First-principles data

According to LAK on r2SCAN geometries, an In atom (bonded to 5 O; to 6 O without the defect; 2.06 Å from the defect) at an O vacancy (charge 0; the missing O was bonded to 3 In; nearest metals In at 1.7 Å, In at 2.1 Å, In at 2.4 Å, Ga at 2.9 Å and Ga at 3.5 Å) in amorphous InGaZnO4 cooled from the melt at 3 K/ps (remark: such values missed their lab check, which had only other elements; a learned potential made the glass) has a ¹¹⁵In nuclear quadrupole coupling constant (C_Q) of -104 MHz. At the r2SCAN-D4//ωB97X-D3(BJ) level, gas-phase silyl group transfer between MoO2Cl2 and SiH4 producing MoO2(SiH3)Cl and HCl (remark: not checked against measurements) shows an activation enthalpy at 298 K relative to the separated reactants on the singlet surface of 153.2 kJ/mol. According to PBEsol + Boltzmann transport with a constant mean free path, Li2Ni12P7 (P-6) (r2SCAN structure) (remark: not checked against measurements) has a three-axis average of the transverse orbital MR at a field-mean free path product of 100 T nm of 2.3 %, a three-axis average of the transverse orbital MR at a field-mean free path product of 1000 T nm of 67 %, a longitudinal orbital magnetoresistance Δρ/ρ at Bℓ = 100 T nm, averaged over three axes of 1.1 % and a longitudinal orbital magnetoresistance Δρ/ρ at Bℓ = 1000 T nm, averaged over three axes of 24 %. At the ωB97M-V//PBE0-D3(BJ) level, the gas-phase reaction ZnCl(OCH2CF3) → ZnCl + OCH2CF3 (remark: not checked against measurements; unsure, as CCSD(T) disagrees) shows a bond dissociation enthalpy at 298 K of 360.4 kJ/mol, a reaction free energy at 298 K and 1 bar of 311 kJ/mol, a reaction free energy at 500 K and 1 bar of 276 kJ/mol and a reaction free energy at 700 K and 1 bar of 240 kJ/mol. At the detailed balance with unit sticking on optB88-vdW//rev-vdW-DF2 level, CH3C(CH2)CH3 adsorbed on Si-terminated t-WSi2(112) (remark: the same calculation in rev-vdW-DF2 missed its lab check on binding energies) shows a log10 of the thermal desorption rate constant k_des in s⁻¹ at 200 °C of 5.2, a log10 of the thermal desorption rate constant k_des in s⁻¹ at 300 °C of 7.4 and a log10 of the thermal desorption rate constant k_des in s⁻¹ at 400 °C of 8.9. At the rev-vdW-DF2 level, F on Se's site beside a vacancy of Se across the layer in free-standing monolayer 2H-WSe2 (remark: not checked against measurements) shows an E_f(q = 0), F2 gas and solid Se references of 1.94 eV. At the HSE06-D3(BJ)//r2SCAN+rVV10 level, the reaction InCH3(g) + H* → InH(CH3)* (insertion in a surface bond) at a surface P atom on H-covered In0.5Ga0.5P(001)-2×2 (one H on each dimer, 1.28 nm² cell) (remark: not checked against measurements; one random arrangement of the alloy) shows an adsorption energy prior to reaction, negative for binding of -1.01 eV and a product energy referenced to the separated reactants of -1.36 eV. According to r2SCAN meta-GGA, an O atom (bonded to 3 In; 2.93 Å from the defect) at interstitial H (charge +1; as a hydroxyl; nearest metals In at 2.6 Å, In at 2.6 Å, In at 2.9 Å, In at 3.0 Å and In at 3.2 Å) in a-In2O3 (remark: not checked against measurements; a learned potential made the glass; without the cell's charged background, about 0.2 eV higher per unit of positive charge; with the core hole its sign may differ) has an initial-state O 1s core-level shift (CLS) from the mean O binding energy in the defect-free film of -0.03 eV and an initial-state ΔBE(O 1s) vs. the same atom without the defect of 0.08 eV. At the LAK on r2SCAN geometries level, an O atom (bonded to 4 In at 2.14 to 2.30 Å) in amorphous ternary oxide containing indium and gallium in a mole ratio of 3 to 1 (defect-free quenched configuration #2) (remark: such values missed their lab check; a learned potential made the glass) shows a NQCC C_Q for ¹⁷O of 2.28 MHz. At the PBE0-D3(BJ) level, the gas-phase reaction AuCl(CNMe) → AuCl + CNMe (CNMe: methyl isocyanide) shows an Au-C internuclear distance to the outgoing ligand in the undissociated reactant of 1.902 Å, a total bond order to the leaving ligand (Wiberg-Mayer analysis) of 0.73, a k_rel (relaxed force constant) of the bond undergoing dissociation of 319 N/m, a sum of Bader atomic charges over the leaving ligand in the reactant of 0.17 e and a vertical electronic dissociation energy (unrelaxed fragments) of 277 kJ/mol. At the PBE0-D3(BJ)//ωB97X-D3(BJ) level, the RhF2 + H channel of gas-phase RhHF2 dissociation (remark: not checked against measurements) shows a bond dissociation energy (BDE) at 0 K of 2.02 eV. According to r2SCAN+rVV10, Al0.83Sc0.17N in the rock-salt (B1) structure with O replacing 12.5% of the anions and 4.17% of the cation sites left vacant for charge compensation (relaxed lattice parameters and positions (zero stress), one Al38Sc8N42O6 SQS, no configurational averaging) (remark: not checked against measurements) has a lattice parameter a of 4.122 Å. At the r2SCAN meta-GGA level, CoSi2 (fluorite, C1), Σ11 (113)[1-10] symmetric tilt GB, Co on Si site (substituting on the most compressed Si site, one antisite atom per 0.94 nm²) (remark: not checked against measurements) shows a solute binding energy relative to a substitutional site in bulk CoSi2, negative if bound of -0.90 eV. At the r2SCAN with spin–orbit coupling + Boltzmann transport with a constant mean free path level, orthorhombic magnesium nickel germanide MgNiGe (#62) (at the r2SCAN equilibrium geometry, lattice constants ordered b < a < c) (remark: not checked against measurements) shows a three-axis average of the transverse orbital MR at a field-mean free path product of 100 T nm of 2.8 %, a three-axis average of the transverse orbital MR at a field-mean free path product of 1000 T nm of 58 %, a longitudinal orbital magnetoresistance Δρ/ρ at Bℓ = 100 T nm, averaged over three axes of 0.94 % and a longitudinal orbital magnetoresistance Δρ/ρ at Bℓ = 1000 T nm, averaged over three axes of 16 %. At the r2SCAN meta-GGA level, interstitial Na in amorphous Nb2O5 (q = +1, ensemble mean over amorphous models, lowest-energy site in each) (remark: this method missed its lab check; a learned potential made the glass) shows a shortest interatomic distance from Na of 2.26 Å. At the scalar-relativistic CCSD(T) level, a single gas-phase pair of neutral Br and W atoms (lowest state found, impact parameter b = 0, vs. Ecm) (remark: not checked against measurements; lacks spin-orbit coupling, which matters here) shows a closest-approach distance at 1 eV of 1.866 Å, a closest-approach distance at 3 eV of 1.794 Å, a closest-approach distance at 10 eV of 1.641 Å, a closest-approach distance at 30 eV of 1.434 Å and a closest-approach distance at 100 eV of 1.167 Å. According to PBE0-D3(BJ)//ωB97X-D3(BJ), the gas-phase ion-pair formation e⁻ + MgCl(OSiMe3) → MgCl⁻ + OSiMe3⁺ (rearranged) + e⁻ (remark: not checked against measurements) has a reaction threshold energy from thermochemistry at 0 K of 9.19 eV. At the transition-state theory on rev-vdW-DF2//r2SCAN+rVV10 level, the reaction H2 → H* + H* on native oxide of tungsten, modeled as amorphous WO3 with 4.1 OH per nm² (1.46 nm² surface unit cell, gas-phase pressure of 10 Pa) (remark: r2SCAN+rVV10 missed its lab check on barriers; one patch of a glass that a learned potential made; with estimated vibrations) shows a log10[k(250 °C)/s⁻¹] for the adsorbed precursor state reacting of -4.2. According to r2SCAN meta-GGA, a regular C-C bond with added 2 F near the interface of SiO2 on the polar faces of 4H-SiC (model 4) (1.1 Å inside 4H-SiC from interface 1, SiO2/4H-SiC on the (0001) Si face) (remark: one site in one model; the passivant doesn't stay bonded at the defect; not checked against measurements) has a binding energy (positive if bound) relative to 2 free F atoms (Fermi level at the CBM of 4H-SiC) of 7.66 eV. At the HSE06-D3(BJ)//r2SCAN+rVV10 with a ωB97M-V cluster correction level, the etch step (*Ge)2(*GeH)Si(OH) + HF(g) → (*Ge)2(*GeH)SiF + H2O(g) (HF replacing OH) on Si0.5Ge0.5(100) with Si–OH and Ge–H on every dimer, alternating between the two sides of the row (Si site with initial bond lengths Si-O 1.66 Å and Si-Ge 2.39, 2.39, 2.46 Å, breaking the 1.66 Å bond, 1.22 nm² cell) (remark: not checked against measurements; one random arrangement of the alloy) shows a pre-reaction adsorption energy (negative = favorable) of -0.61 eV, an energy of the separated products relative to the separated reactants of -0.39 eV, an adsorbed product complex energy with respect to the isolated reactants of -0.83 eV and an energy required to desorb the volatile reaction product of 0.44 eV. At the ωB97M-V/SMD//B3LYP-D4 with 12 explicit outer waters level, [CoF3(OH)(H2O)2]⁻(aq) (singlet state, octahedral geometry) (remark: a species may have a lower form; a structure keeps a stray imaginary mode) shows a sum of IAO charges on the outer-shell water molecules of -0.22 e. At the PBE0-D3(BJ)/SMD//B3LYP-D4 level, the wet-etch step in which HF2⁻(aq) cleaves the Zn-O bond of Zn(OH)(H2O)2-OGa(OH)2(H2O) (a cluster standing in for IGZO, ITO or another oxide of In, Ga, Zn or Sn) (3 additional explicit water molecules, 1 M etchant, pathway in which the metal first binds the incoming group) (remark: this method missed its lab check; includes the metal's uptake of water; the metal may hold too few waters; forms with a further bridge, which can be much lower, were left out) shows a complexation free energy at 25 °C (reactant complex minus separated reactants) of -15.5 kJ/mol, a relative Gibbs energy of TS1 (Zn-F formation, 25 °C, separated reactants taken as zero) of -0.8 kJ/mol, a G(first intermediate) − G(separated reactants) at 25 °C (intermediate with the bond intact and a new non-water group on the metal) of -23.3 kJ/mol, a Gibbs free energy of TS2 (Zn–F bond formation) relative to the separated reactants at 25 °C of -2.4 kJ/mol, a Gibbs free energy of the second intermediate (bond intact, new non-water ligand on the metal) relative to the separated reactants at 25 °C of -19.2 kJ/mol and a G(TS3, Zn-O breaking) − ΣG(isolated reactants) at 25 °C of -3.6 kJ/mol. At the a mean-field microkinetic model on rev-vdW-DF2 (worse than guessing on published processes) level, thermal ALD of CuAl2 on Al-terminated θ-CuAl2(001) from Cu(P(CH3)3)(acac), then AlH(CH3)2 (doses: 10 Pa for 2 s then 100 Pa for 10 s, with 5 s purges, acac: acetylacetonate) (remark: this model missed its lab check; the precursor already loosens a ligand as it lands; the model has no sink for the precursor's carbon, so any that stays limits growth; saturation is unsure, as dense layers rebuild the surface; growth, off the film's composition, with solid Al2O3 favoured; the co-reactant alone keeps depositing its own metal) shows a net growth per cycle of aluminum at a deposition temperature of 100 °C of 25 atoms/nm² and a net growth per cycle of copper at a deposition temperature of 100 °C of 0.71 atoms/nm². According to GGA-PBEsol, monoclinic (P21/c) Hf0.5Zr0.5O2 with Ga on 6.25% and Sc on 6.25% of cation sites and compensating vacancies on 3.12% of O sites (relaxed lattice parameters and positions (zero stress), one Hf14Zr14Ga2Sc2O62 SQS, no configurational averaging) (remark: not checked against measurements) has a one third of the trace of the optical dielectric tensor of 5.03.